PBEsol ΔSCF on r2SCAN+rVV10 geometries gives a Cl atom (in Cl4W; bonded to W; Cl-W 2.25 Å; one of 2 alike) of the adsorbed product of the step O-H* + WCl5 → O-WCl4* + HCl on α-cristobalite SiO2(101) with 4.9 single silanols per nm² (coverage 0.61 per nm²) (remark: not checked against measurements; the product may have lower forms; less sure, as electrons probably drifted into a level that the hole pulls down) a core-level Cl 2p3/2 binding-energy shift (relative to Cl bonded to H in gaseous HCl) of -1.80 eV. CCSD(T)//PBE0-D3(BJ) gives the gas-phase reaction HfCp2Cl2 → HfCp2Cl + Cl (remark: not checked against measurements) a bond dissociation enthalpy at 298 K of 448.6 kJ/mol. RPBE//r2SCAN+rVV10 gives the reaction Hf* + 4 F* + CH3OH(g) → Hf vacancy + HfF3(OCH3)(g) + HF(g) at a top Hf atom (originally bonded to 6 F) on HfF4(100) (periodic surface cell, 1.52 nm² in area) (remark: r2SCAN+rVV10 missed its lab check on which materials etch) an overall reaction energy per atom removed of 1.22 eV. RPBE gives a Si dangling bond (backed by three Si, a model of the Pb1 centre) near the interface of Si4O5N2/Si(001) (1.0 Å into the Si from interface 2, total charge 0, reaction: Si• + H2 → Si-H + H) (remark: one path at one site in one model; the released atom ends up bonded, not free; the same calculation in HSE06 missed its lab check) an energy of the initial state relative to the neutral dangling bond alone and H2 in the gas of 0.70 eV, an energy of the transition state relative to the neutral dangling bond alone and H2 in the gas of 1.56 eV, an energy of the final state relative to the neutral dangling bond alone and H2 in the gas of 1.11 eV and a reaction energy from separated reactants to separated products of 1.47 eV. LDA gives polar orthorhombic (Pca21) Hf0.5Zr0.5O2 with Sc on 6.25% of the cation sites and compensating vacancies on 1.56% of the O sites ((111) film at +2% biaxial strain, one quasi-random Hf15Zr15Sc2O63 cell, uniform polarization reversal with oxygen crossing the cation planes, through Pbcm) (remark: the same calculation in r2SCAN+rVV10 missed its lab check; real films switch at far lower fields) an intrinsic coercive field from the path's steepest slope (forward) of 18.9 MV/cm and an intrinsic coercive field from the path's steepest slope (backward) of 18.9 MV/cm. optB88-vdW//r2SCAN+rVV10 predicts that the reaction Mo(CO)6 → Mo(CO)5* + CO at a full inhibitor layer of acetylacetone (enol) (bound by Hacac + OH* → C5H7O2* + H2O; 3.6 per nm²), less one molecule per cell, on amorphous Al2O3 surface bearing 7.2 OH groups per nm² (1.11 nm² of surface per supercell) (remark: not checked against measurements; one patch of a glass that a learned potential made; the slab has a lower form) has a transition-state energy (relative to the separated reactants) of 1.02 eV, an activation barrier (from the adsorbed state) of 1.67 eV, a reaction energy (from the separated reactants to the adsorbed products) of 0.78 eV and a reaction energy (from the separated reactants to the separated products) of 0.66 eV. LDA predicts that anatase TiO2 with 2 La for Ti and 1 O vacancy in 12 formula units (lowest arrangement found, stress-free, space group P1, the ideal anatase cell's axes a ≤ b, single domain at 0 K and fixed strain) (remark: the same calculation in r2SCAN+rVV10 missed its lab check; the anatase cell is partly reconstructed) has a permittivity between fields of ±1 MV/cm (along a) of 28.1, a polarization induced by 1 MV/cm (along a, in the stiffer sense) of 2.39 μC/cm², an energy density stored at 1 MV/cm (along a, in the stiffer sense) of 1.20 J/cm³, a polarization induced by 1 MV/cm (along a, in the softer sense) of 2.41 μC/cm² and an energy density stored at 1 MV/cm (along a, in the softer sense) of 1.21 J/cm³. RPBE predicts that wolfram (W) (Im-3m) (hydrostatic stress fixed at σh = 2 GPa, tensile) has a lattice constant a of 3.203 Å. Experiment gives W (bcc, Im-3m) at ambient pressure a = 3.17 Å. HSE06 on r2SCAN geometries predicts that a Zn atom (neighbours O at 1.93, 1.99, 2.01, 2.15 and 2.17 Å; nearest metal Zn at 2.76 Å; 2.98 Å from the defect) at an O vacancy holding one H (charge 0; as H on metal; the missing O was bonded to 3 Ga; nearest metals Ga at 1.8 Å, Ga at 1.9 Å, Ga at 2.3 Å, Zn at 3.1 Å and Zn at 3.2 Å) in amorphous Ga-Zn-O with Ga:Zn = 1:1 (remark: not checked against measurements; a learned potential made the glass; the isotropic part lacks core polarization; this form is never the stable one in HSE06) has an isotropic ⁶⁷Zn hyperfine coupling of 10.3 MHz, a principal ⁶⁷Zn hyperfine value (smallest in size) of 9.4 MHz, a principal ⁶⁷Zn hyperfine value (middle in size) of 9.5 MHz and a principal ⁶⁷Zn hyperfine value (largest in size) of 12.0 MHz. r2SCAN+rVV10 on rev-vdW-DF2 geometries predicts that one Pt atom on free-standing pristine monolayer 1H-TaS2 (remark: this method missed its lab check; noisy, as this method makes the sheet falsely magnetic) has a binding energy (at its deepest site, against the free atom, positive if bound) of 3.95 eV and an energy relative to the free atom (at the transition state for passing through) of -1.28 eV. r2SCAN ΔSCF gives the nearest metal to an H on metal at an O vacancy holding one H (charge +1) in In-Ga-Zn oxide (amorphous, 3:1:2 metal atomic ratio) (remark: not checked against measurements; a learned potential made the glass; without the cell's charged background, about 0.2 eV higher per unit of positive charge; some sites aren't minima in HSE06; some sites include a lasting rearrangement of the glass) a core-level In 3d binding-energy shift (relative to its element's mean in the defect-free film, mean over 9 sites where that is In) of 0.15 eV, a core-level In 3d binding-energy shift (relative to its element's mean in the defect-free film, lowest of 9 sites where that is In) of -0.15 eV, a core-level In 3d binding-energy shift (relative to its element's mean in the defect-free film, highest of 9 sites where that is In) of 0.45 eV, a core-level In 3d binding-energy shift (relative to its element's mean in the defect-free film, mean over the 6 sites where it's bonded to 4 O and 1 H) of 0.15 eV and a core-level In 3d binding-energy shift (relative to its element's mean in the defect-free film, mean over the 3 sites where it's bonded to 5 O and 1 H) of 0.14 eV. LDA + Landauer transport gives manganese at the Σ3 (111) coherent twin boundary with a [1-10] tilt axis in fcc copper (occupying Cu lattice sites, 1.51 solutes per nm²) (remark: the same calculation in r2SCAN missed its lab check on pure metals' clean boundaries; the solute hardly binds there; the solute's site lies off the boundary plane; what a magnetic solute adds depends strongly on the functional; may not be converged) a specific resistance added to the clean boundary's of 0.0896 fΩ m², a specific resistance of 0.115 fΩ m², a mean electron reflection probability of 11.4 % and a Landauer conductance per area of 0.9894 ×10¹⁵ S/m². r2SCAN+rVV10 gives tetrakis(dimethylamido)hafnium adsorbed on Ru(0001) with O adatoms occupying 25% of the hcp hollow sites in a (2×2) array (1.01 nm² of surface per supercell) (remark: not checked against measurements; crowded by its periodic images) a molecular adsorption energy (negative if bound) of -3.22 eV. transition-state theory on PBEsol with r2SCAN+rVV10's prefactor gives a single Co adatom on one layer of pseudomorphic Pd on Mo(110) (remark: not checked against measurements; the added element's arrangement is assumed) a rate per path of hopping in the easiest direction (25 °C) of 19000 s⁻¹, a rate per path of hopping in the easiest direction (100 °C) of 810000 s⁻¹, a rate per path of hopping in the easiest direction (250 °C) of 6.1e+07 s⁻¹ and a rate per path of hopping in the easiest direction (400 °C) of 6.6e+08 s⁻¹. scalar-relativistic Hartree-Fock gives an isolated pair of neutral Ar and La atoms (lowest electronic state found, spin-unrestricted) (remark: unlike r2SCAN's) a net number of unpaired spins (2.8 Å apart) of 3. r2SCAN+rVV10//rev-vdW-DF2 gives NH2-covered Co/Si-terminated CoSi(100) (slab area 1.17 × 10⁻¹⁴ cm² per cell) (remark: not checked against measurements; the slab's lower magnetic state isn't used) a mean formation energy per adsorbate (6.8 per nm², against NH3(g) and H2(g)) of -0.66 eV. r2SCAN-D4//ωB97X-D3(BJ) gives the gas-phase dissociative ionization e⁻ + MoCl2(OMe) → MoCl(OMe)⁺ + Cl + 2 e⁻ (remark: not checked against measurements) a thermochemical threshold energy at 0 K of 11.60 eV. r2SCAN gives an O atom (bonded to 1 Ga and 2 Zn; 3.98 Å from the defect) at interstitial H (charge -1; as a hydroxyl; nearest metals In at 2.5 Å, In at 2.7 Å, Zn at 2.7 Å, In at 2.8 Å and Ga at 3.0 Å) in In-Ga-Zn oxide (amorphous, 2:1:1 metal atomic ratio) (remark: such values missed their lab check; a learned potential made the glass; metals trap two of the electrons, and in HSE06 such forms are almost never as stable as charge +1; includes a lasting rearrangement of the glass) a quadrupole coupling C_Q of ¹⁷O of 5.69 MHz and a field-gradient asymmetry η of 0.32. r2SCAN predicts that an O atom (bonded to 2 In and 1 Zn; 2.80 Å from the defect) at an O vacancy (charge +2; the missing O was bonded to 3 In; nearest metals In at 2.3 Å, In at 2.5 Å, In at 2.7 Å, In at 3.2 Å and Ga at 3.5 Å) in melt-quenched amorphous InGaZnO4 (quench rate 270 K/ps) (remark: such values missed their lab check; a learned potential made the glass) has a quadrupole coupling C_Q of ¹⁷O of 3.08 MHz and a field-gradient asymmetry η of 0.64. ωB97M-V/SMD//B3LYP-D4 gives transition state 2 of the SiF3-OSi(OH)2F + OH⁻ reaction in aqueous solution (Si–O scission, cluster model of SiO2) (3 further explicit waters, etchant at 1 mol/L, associative path; at this point: 2 H transfers) a Si-O Wiberg bond order (bond to the leaving group) of 0.69, an intrinsic atomic orbital charge on the central Si of 2.02 e and an intrinsic atomic orbital charge on the leaving O of -1.04 e. rev-vdW-DF2 gives an ordered monolayer of the thiol C12H10S (R-SH → RS* + ½ H2, R = biphenyl-4-yl) on bare Ag(111) (3.97 molecules per nm², 2 per cell) (remark: not checked against measurements; without the metal adatoms that real thiolates bind) a reaction energy per molecule (from the uncoated surface and the gas, negative if favourable) of -1.36 eV and a reaction energy per area (from the uncoated surface and the gas, negative if favourable) of -5.4 eV/nm². PBE0-D3(BJ) on r2SCAN+rVV10 geometries predicts that the reaction Si-Si + NH3 → Si-NH2 + H-Si of one molecule with one Si-Si bond in a-Si:H with 10 at.% H (H12Si108 model) (minimum from a search over such bonds) (remark: barely checked against measurements; a learned potential made the glass; some cells of the glass have a lower form; probably about 0.2 eV too low, to judge by coupled cluster on molecules; the energy may include a settling of the glass) has a transition-state energy (relative to the free gas and the empty glass) of 0.13 eV. r2SCAN on HSE06 geometries predicts that a divacancy (V2) in diamond (carbon) (charge +1, spin 1/2, about Cs symmetry, nucleus: C with 4 C at 1.54 to 1.56 Å, 4.4 Å from the atom with the most spin) (remark: may be spin-contaminated) has a net spin on the atom (in its Voronoi cell) of -0.023 electrons. PBE0-D3(BJ)//ωB97X-D3(BJ) gives the gas-phase dissociative electron attachment e⁻ + HfCl4(SMe2) → HfCl3(SMe2)⁻ + Cl (remark: not checked against measurements; a ground state's spin is unsure) a thermochemical threshold energy at 0 K of 4.39 eV. r2SCAN predicts that ruthenium monoaluminide (RuAl) (Pm-3m) (stretched along [110], otherwise unconstrained) (remark: run without spin, though a magnetic state lies lower at the highest stress; past the first instability in r2SCAN) has a volume change (at 17.5% tensile strain) of 10.6 %, a volume change (at 20% tensile strain) of 12.5 %, a volume change (at 22.5% tensile strain) of 14.3 %, a volume change (at 25% tensile strain) of 16.2 %, a volume change (at 27.5% tensile strain) of 18.0 % and a volume change (at 30% tensile strain) of 19.9 %. CCSD(T)//ωB97X-D3(BJ) gives dissociative electron attachment to gas-phase WF3Cl3 yielding Cl⁻ and WF3Cl2 (remark: not checked against measurements; some of this molecule's thresholds have a large triples correction) a thermochemical threshold energy at 0 K of -0.94 eV. r2SCAN+rVV10 predicts that InMe3 adsorbed on bare monoclinic HfO2(-111) (molecularly adsorbed at 0.76 per nm²) (remark: not checked against measurements) has an adsorption energy (negative if bound) of -1.58 eV. PBE0-D3(BJ)//ωB97X-D3(BJ) predicts that the gas-phase dissociative electron attachment e⁻ + AlHPh → AlH⁻ + Ph (remark: not checked against measurements) has a thermochemical threshold energy at 0 K of 2.16 eV. LAK + Landauer transport gives the Σ39 (752)[-111] symmetric tilt grain boundary in CsCl-type NiAl (remark: the same calculation in r2SCAN missed its lab check on pure metals' clean boundaries) a specific resistance of 0.845 fΩ m², a mean electron reflection probability of 46.8 % and a Landauer conductance per area of 0.5538 ×10¹⁵ S/m². optB88-vdW//rev-vdW-DF2 gives adsorbed SiH3SiH2SiH2 on the Si-terminated (111) surface of CoSi2 at a preadsorbed Si coverage of 16.1 atoms nm⁻² (slab area 1.12 × 10⁻¹⁴ cm² per cell) (remark: the same calculation in rev-vdW-DF2 missed its lab check on clean surfaces) a formation energy (against SiH4(g) and H2(g)) of -0.90 eV. HSE06 on r2SCAN geometries predicts that La_i in a-SiOCN:H (11% H) (midgap Fermi level) (remark: not checked against measurements; the glass is a bond-switching model) has a most stable charge state of 1 e. LC-ωPBE-D3(BJ)/SMD//B3LYP-D4 predicts that Ga–N hydrolysis (cluster: GaCl2(H2O)-NH2, model for: GaN, reagent and solvent: water) (hydrolysis in pure water, 3 additional explicit water molecules) (remark: this method missed its lab check; the change with temperature is unreliable; the metal has fewer neighbors than in many solids, so may react far more easily than its film; the metal may hold too few waters; ωB97M-V's barriers on metals are below measured ones) has a log10 of the Eyring rate per bond in s⁻¹ (80 °C, in pure water) of 3.6 and a log10 of the Eyring rate per bond in s⁻¹ (160 °C, in pure water) of 4.0.